crystal & space group & system & method & result & lab value \\
\hline
IrInO & P4/nmm & - & DFT (r2SCAN) & density 11.57 g/cm³; energy above competing phases 476 meV/atom; cohesive energy 4.72 eV/atom; states at Fermi level 0.60 per eV per atom & - \\
Ga$_4$Co & I4/mmm & - & DFT (r2SCAN) & density 7.12 g/cm³; cohesive energy 3.30 eV/atom; states at Fermi level 0.241 per eV per atom & - \\
wurtzite-stannite Cu2CdGeS4 & Pmn21 & - & DFT (r2SCAN) & density 4.62 g/cm³; energy above competing phases -4 meV/atom; cohesive energy 3.59 eV/atom & density 4.6 g/cm³ (orthorhombic, calculated from X-ray cell) \\
Sc$_3$CuO$_5$ & P2$_1$/m & - & DFT (r2SCAN) & density 4.46 g/cm³; cohesive energy 6.58 eV/atom & - \\
IrSbTe & Pmn2$_1$ & spin-restricted & r²SCAN+rVV10 & density 10.64 g/cm³; cohesive energy 4.77 eV/atom & IrSbTe (pyrite type, P213): density 11.2 g/cm³ (298 K, ordered, X-ray density) \\
TaY$_2$O$_5$ & Immm & - & DFT (r2SCAN) & density 6.74 g/cm³; energy above competing phases 195 meV/atom; cohesive energy 7.20 eV/atom; states at Fermi level 0.24 per eV per atom & - \\
Mg3GeO5 & P-1 & no spin & r²SCAN+U & density 4.20 g/cm³ & - \\
FeSe2 & P-3m1 & - & r²SCAN+rVV10 & density 6.07 g/cm³; cohesive energy 3.69 eV/atom; states at Fermi level 0.629 per eV per atom & FeSe2 (Pnnm): density 7.134 g/cm³ (300 K) \\